Simulation summary

At the r2SCAN meta-GGA level, an O atom (bonded to 2 In and 1 Ga; 3.65 Å from the defect) at interstitial H (charge +1; as a hydroxyl; nearest metals Ga at 2.3 Å, Ga at 2.4 Å, Ga at 2.7 Å, Ga at 2.8 Å and In at 2.9 Å) in a-InGaO (In:Ga = 1:1) (remark: such values missed their lab check; a learned potential made the glass) shows a NQCC C_Q for ¹⁷O of 3.85 MHz and an electric field gradient asymmetry parameter of 0.47.

According to LAK on r2SCAN geometries, an O atom (neighbours Ga at 1.76 Å (which has 3 O), In at 2.06 Å (6 O), Zn at 2.17 Å (5 O); 3.11 Å from the defect) at an O vacancy (charge +2; the missing O was bonded to 2 In and 2 Ga; nearest metals Ga at 2.4 Å, In at 2.5 Å, Ga at 2.6 Å, In at 2.9 Å and In at 3.6 Å) in amorphous In-Ga-Zn oxide (In:Ga:Zn = 2:3:1) (remark: such values missed their lab check; a learned potential made the glass) has a NQCC C_Q for ¹⁷O of 5.93 MHz and an electric field gradient asymmetry parameter of 0.60.